Computed values

compound  space group  theory  hole mass (harmonic mean over directions) [m_e]
Al2ScN3  Amm2  mBJ  0.501